| crystal | system | functional | remark | transition level (1+/1-) above E_v [eV] | transition level (1+/1-) below E_c [eV] | double acceptor level (1-/2-) above E_v [eV] | double acceptor level (1-/2-) below E_c [eV] |
|---|---|---|---|---|---|---|---|
| tetragonal barium titanate | magnesium replacing titanium (Mg_Ti) | DD-RSH-CAM | the perfect host is probably unstable at 0 K | 1.08 | 3.26 | 1.10 | 3.24 |